Simulation summary

hexagonal uranium(VI) oxide (UO3) in P6/mmm by r²SCAN => lattice parameter along the a axis 3.893 Å, lattice constant c 4.116 Å, ρ_calc 8.790 g/cm3, mean distance to the closest neighbouring atom 2.153 Å; vs experiment: UO3 (α): density 8.34 g/cm³ (293 K)
tetragonal Ga5SiTe4 in I4/m by GGA-PBEsol => average volume per atom 24.6 Å³/atom
orthorhombic Cu2NiAl2B2 in Cmmm by SevenNet-l3i5 (machine-learned potential) => G_Hill 44.80 GPa, polycrystalline Young's modulus (Hill) 122.4 GPa, VRH Poisson's ratio 0.366, longitudinal sound velocity vl (polycrystalline) 6.067 km s⁻¹, transverse elastic wave velocity in the polycrystal 2.787 km s⁻¹, Debye temperature from elastic constants 423.6 K
monoclinic Ge2BiSe3 in C2/m by SCAN+rVV10 (remark: doubtful: it includes the strain energy of another functional's geometry) => heat of formation -0.08 eV atom⁻¹